Computed values

La<sub>3</sub>In<sub>2</sub>Ga (P-3m1), uniaxially strained by -1.5% along [11-20] | DFT (PBEsol) | lowest zone-centre optic mode frequency (negative when imaginary): 58.56 cm-1
Ta<sub>3</sub>Al<sub>5</sub> (Pmmm) | MACE-MPA-0 (machine-learned potential) | lowest zone-centre optic mode frequency (negative when imaginary): 89.38 cm-1
LiZnGe (F-43m) | AM05 | lowest zone-centre optic mode frequency (negative when imaginary): 106.4 cm-1
W<sub>8</sub>Hg (I4/mmm) | r2SCAN meta-GGA | lowest zone-centre optic mode frequency (negative when imaginary): 64.47 cm-1
MgSc<sub>3</sub>Ru<sub>2</sub> (P4/mmm) | DFT (PBEsol) | lowest zone-centre optic mode frequency (negative when imaginary): 84.43 cm-1
ordered In<sub>0.2</sub>Ga<sub>0.8</sub>P (R3m) | r2SCAN meta-GGA | lowest zone-centre optic mode frequency (negative when imaginary): 49.94 cm-1 | direction-averaged optical dielectric constant: 9.511 | polarization-averaged long-wavelength refractive index: 3.084
Hf<sub>2</sub>ZnCu (P4/mmm) | PET-OMAD-S (machine-learned potential) | lowest zone-centre optic mode frequency (negative when imaginary): 90.68 cm-1
CaFe<sub>2</sub>Si<sub>2</sub>N (I4/mmm) | r2SCAN meta-GGA | lowest zone-centre optic mode frequency (negative when imaginary): 142.3 cm-1
zincblende CoN, uniaxially strained by -4.5% along [110] | PET-OMAD-S (machine-learned potential) | lowest zone-centre optic mode frequency (negative when imaginary): 612.4 cm-1
NaHgSbS<sub>4</sub> (I-4) | DFT (PBEsol) | lowest zone-centre optic mode frequency (negative when imaginary): 33.13 cm-1 | direction-averaged optical dielectric constant: 5.241 | polarization-averaged long-wavelength refractive index: 2.289 | Δn (n<sub>e</sub> − n<sub>o</sub>): 0.035
Zr4AgGa (I422), -2.4% uniaxial strain along [100] | MACE-MPA-0 (machine-learned potential) | lowest zone-centre optic mode frequency (negative when imaginary): 52.96 cm-1
FeCo<sub>2</sub>PdN (P4/mmm), shear strain of +1.12% between the [110] and [001] directions | DFT (PBEsol) | lowest zone-centre optic mode frequency (negative when imaginary): 112.9 cm-1
MoInO<sub>4</sub> (Cmmm) | PET-OMat-S (machine-learned potential) | lowest zone-centre optic mode frequency (negative when imaginary): 100.8 cm-1
ordered LiCl<sub>0.5</sub>I<sub>0.5</sub> (I-42d), ε<sub>biax</sub> = +1.5% in the (001) plane | r2SCAN meta-GGA | lowest zone-centre optic mode frequency (negative when imaginary): 61.49 cm-1 | direction-averaged optical dielectric constant: 2.797 | polarization-averaged long-wavelength refractive index: 1.672 | Δn (n<sub>e</sub> − n<sub>o</sub>): 0.004
AuInS<sub>2</sub> (P-4m2) | DFT (PBEsol) | lowest zone-centre optic mode frequency (negative when imaginary): -31.82 cm-1
AuAg<sub>2</sub>In (I4/mmm) | HISS | lowest zone-centre optic mode frequency (negative when imaginary): 73.98 cm-1